First-principles data

[ωB97X] Sr₂SeF₂ in I4/mmm, no. 139: average volume per atom = 21.0 Å3/atom
[GGA-PBEsol] Sr2AsBr in R-3m, +3.6% biaxial strain in the (0001) plane: average volume per atom = 33.1 Å3/atom
[HSE] TaTiRu₃Co₃ in P4mm, no. 99: average volume per atom = 12.7 Å3/atom
[GGA-PBEsol] Cs₂LiAlCl₆ in Fm3̄m, no. 225, +2.25% equibiaxial strain in (111): average volume per atom = 25.7 Å3/atom
[LDA] CdInPSe in R3m, no. 160: average volume per atom = 25.8 Å3/atom
[optB86b-vdW] MgRhN in P4/mmm, no. 123: average volume per atom = 12.2 Å3/atom
[GGA-PBEsol] InB₄N₅ in Imm2, no. 44, P = 4.5 GPa: average volume per atom = 7.2 Å3/atom
[PET-OMAD-S (machine-learned potential)] YRhCuSi₂ in I4̄m2, no. 119: average volume per atom = 15.7 Å3/atom
[HSE] SiSn in P6̄m2, no. 187: average volume per atom = 27.0 Å3/atom
[PET-MAD-S 1.6 (machine-learned potential)] SiGe₇ in P4̄m2, no. 115, P = 2 GPa: average volume per atom = 21.9 Å3/atom
[LDA] Mo₂Pt₂Se₇Te in P3m1, no. 156: average volume per atom = 20.6 Å3/atom
[PET-OMat-S (machine-learned potential)] ScHf₄Ti in Amm2, no. 38, -2.4% equibiaxial strain in (100): average volume per atom = 21.0 Å3/atom